Simulation summary

| Compound | Symmetry | System | Method | Result |
|---|---|---|---|---|
| Ni2FeSbO6 | R3 | - | r2SCAN+U | calculated E_gap 2.38 eV |
| KCu2Cl4F | P-1 | - | r2SCAN | average volume per atom 23.7 Å³/atom |
| Sc2Fe9Ga4Si2 | R-3m | (11-20) face | r2SCAN | surface energy 2.01 J m-2 |
| Lu2Fe9Ga | P-6m2 | (10-10) face | r2SCAN | surface energy 1.83 J m-2 |
| NiGaAl | F-43m | (210) face, treated as non-magnetic | r2SCAN | surface energy 1.60 J m-2 |
| ZrWN2 | Pnma | - | r2SCAN | mass density 11.38 g cm⁻³; crystal binding energy relative to isolated atoms 6.99 eV atom⁻¹; DOS(EF) 0.32 per eV per atom |
| Sn2TcO6 | Pbcn | - | HSE06 | calculated E_gap 2.86 eV |
| Sn2Sb2O5 | P2/m | - | r2SCAN+rVV10 | mass density 6.68 g cm⁻³; energy above the convex hull of competing phases 55 meV per atom; crystal binding energy relative to isolated atoms 4.49 eV atom⁻¹; DOS(EF) 0.09 per eV per atom |
| Be4SiO3N2 | I-4m2 | - | r2SCAN | mass density 3.12 g cm⁻³; energy above the convex hull of competing phases 32 meV per atom; crystal binding energy relative to isolated atoms 6.11 eV atom⁻¹ |
| Ba3Sb2P4 | P21 | - | r2SCAN | calculated E_gap 0.90 eV |
| Y6CrGe | C2/m | - | r2SCAN | net magnetization 0.00 μ_B/atom |
| CuMgMo2N3 | P2/m | - | r2SCAN | ΔEf -0.70 eV atom⁻¹ |